Simulation summary

- gaseous AlI3, 10 Pa in 100 Pa of N2: ωB97M-V//PBE0-D3(BJ) (remark: not checked against measurements) log10 of the equilibrium fraction of formula units that are monomers (100 °C) -0.8, log10 of the equilibrium fraction of formula units that are monomers (200 °C) 0.0, log10 of the equilibrium fraction of formula units that are monomers (300 °C) 0.0, log10 of the equilibrium fraction of formula units that are monomers (400 °C) 0.0
- O-site F dopant in amorphous InGaZnO (In/Ga/Zn = 3/1/2), E_F at the CBM, chemical potentials referenced to ½F2 and ½O2: r²SCAN (remark: a learned potential made the glass; not checked against measurements; some sites trap no further electrons; some of its traps are shallow in r2SCAN, and may ionise in a larger cell) standard deviation over sites of the formation energy (charge -1) 0.62 eV
- bare monoclinic HfO2(-111), F atom (bonded to C, and to Hf of the surface; one of 2 alike) of intact adsorbed octafluorocyclobutane, coverage 0.76 per nm²: PBEsol ΔSCF on r2SCAN+rVV10 geometries (remark: its lab check passed, but had no case like this) core-level F 1s binding energy (from the vacuum level of the adsorbate-free surface, calibrated to one measured line) 694.09 eV
- Si(100) 2×1 with both atoms of every dimer bearing one H, etch step (*Si)2(*SiH)SiH + HBr(g) → (*Si)2SiHBr + *SiH2 (HBr breaking the Si-Si dimer bond), simulation cell with a 1.18 nm² cross-section parallel to the surface: transition-state theory on rev-vdW-DF2//r2SCAN+rVV10 (remark: r2SCAN+rVV10 missed its lab check on barriers) log10 of the rate of crossing the barrier in s⁻¹ (from the gas at 1 Torr, per free site, 25 °C) -12.6, log10 of the rate of crossing the barrier in s⁻¹ (from the gas at 1 Torr, per free site, 250 °C) -5.9, log10 of the rate of crossing the barrier in s⁻¹ (from the gas at 1 Torr, per free site, 600 °C) -2.2, log10 of the rate constant of crossing the barrier in s⁻¹ (from the adsorbed state, 25 °C) -5.8